alumina in R-3, neutral point defect V_{Al} (site 3 of 3), periodic cell with 40 atoms by SCAN -> total magnetic moment per cell 3 Bohr magnetons, largest atomic spin magnetic moment 0.587 Bohr magnetons
rhombohedral CrCl3 in R-3, neutral Cr vacancy, 32-atom cell by rVV10 (remark: doubtful) -> total magnetic moment per cell 0.397 Bohr magnetons, largest atomic spin magnetic moment 2.546 Bohr magnetons
HfZr3O8 in Pmm2, V substituting for Zr (site 2 of 2), 1 in 6 by PBEsol -> total magnetic moment per cell 0.999 Bohr magnetons, largest atomic spin magnetic moment 0.931 Bohr magnetons
KNaVF6 in F-43m, point defect Fe_{V}, 1 out of 4 by MS2 -> total magnetic moment per cell 2.014 Bohr magnetons, largest atomic spin magnetic moment 0.677 Bohr magnetons